Computed values

Mo3W2S5Se5 (space group Cm, no. 8) by HSE06+D3(BJ) -> calculated band gap 1.42 eV
Cu2Au2InSb (space group Imm2) by HSE06 -> calculated band gap 0.00 eV
Al2Ga4AsSb5 (space group C2, no. 5), (100) face, film thickness 19.2 Å by HSE06 -> calculated band gap 1.08 eV
SnZr8, slab cut parallel to the (110) plane, roughly 14 Å in thickness, a {100} face of the cubic parent, outermost zirconium substituted with titanium by HSEsol -> calculated band gap 0.00 eV
Rh3Ir2 (space group P21/m, no. 11) by HISS+SOC -> calculated band gap 0.00 eV
Ga7Al3 (space group C2/m), (110) surface, 7.7 Å film by HSE06 -> calculated band gap 0.00 eV
Ga3RhCa3Ge2 (space group P-62m, no. 189) by HSE06 -> calculated band gap 0.00 eV
Ga2Co4Ca3 (space group C2/m, no. 12) by r2SCAN -> calculated band gap 0.00 eV
InGa3Al2N6 (space group C2), (100) surface, 14.4 Å film by r²SCAN+D3(BJ) -> calculated band gap 1.97 eV
Al2Ni3PdHf2 (space group P3m1, no. 156), (11-20) face, film thickness 8.2 Å by r2SCAN -> calculated band gap 0.00 eV
CuNiScMg (space group F-43m, no. 216), (110) face, film thickness 8.8 Å by HSE06 -> calculated band gap 0.00 eV
Cr5Mn3W4Ge2Si2 (space group Fmm2, no. 42) by mBEEF -> calculated band gap 0.00 eV
AuRh4Ti3 (space group R-3m, no. 166) by HISS -> calculated band gap 0.00 eV
Fe4P2O11 (space group P-1) by PBEsol+DMFT (remark: not the ground state) -> calculated band gap 3.87 eV
CuMg2F8 (space group C2/m, no. 12) by HSE06 -> calculated band gap 1.45 eV
Al2InP2Sb (space group Imm2, no. 44), (010) face, film thickness 12.4 Å by HSE06 -> calculated band gap 0.69 eV
InLaO (space group P4/nmm, no. 129), (100) face, film thickness 6.1 Å by GAM -> calculated band gap 0.00 eV
V2MgO6 (space group C2/c, no. 15), (001) face, film thickness 8.1 Å by r²SCAN+rVV10 -> calculated band gap 3.10 eV
PbZr2C (space group P63/mmc, no. 194), (11-20) face, film thickness 6.7 Å by r2SCAN -> calculated band gap 0.00 eV
ZnCd3Te4 (space group Pmc21, no. 26), (110) face, film thickness 8.6 Å by SOGGA -> calculated band gap 1.47 eV
Ni3Cu2Ge2 (space group R-3m, no. 166), (10-11) face, film thickness 10.1 Å by HSE06 -> calculated band gap 0.00 eV
Al4C3 (space group C2/m) by HSE06 -> calculated band gap 2.17 eV [experiment: Al4C3 (R-3m): band gap = 2.0 eV (approximate value)]
BiZn2SbN4 (space group Pmn21, no. 31) by B3LYP -> calculated band gap 2.12 eV
Ni4Pt3 (space group Immm, no. 71), (010) face, film thickness 5.4 Å by PBEsol -> calculated band gap 0.00 eV
MnCr2, slab cut parallel to the (0001) plane, ~12 Å thick ({111} of the parent cubic lattice) by HISS -> calculated band gap 0.00 eV
Sn4SSe2Te (space group P4/mmm, no. 123) by LDA -> calculated band gap 0.00 eV
Bi2AuPd3Sb6 (space group R-3, no. 148), (0001) face, film thickness 11.1 Å by PBEsol -> calculated band gap 0.00 eV
MoWSiGe3 (space group Cm, no. 8) by r2SCAN -> calculated band gap 0.00 eV
GaBAs2 (space group P3m1, no. 156), (11-20) face, film thickness 11.0 Å by HSE06 -> calculated band gap 0.90 eV
Ni2Co, slab cut parallel to the (0001) plane, roughly 12 Å in thickness, a {111} face of the cubic parent, outermost nickel substituted with platinum by r2SCAN -> calculated band gap 0.00 eV
Zn4SeTe2S (space group Cm) by DD-r²SCANH -> calculated band gap 2.17 eV
BiCuBa (space group P-6m2, no. 187), (11-20) face, film thickness 4.6 Å by r²SCAN+SOC -> calculated band gap 0.76 eV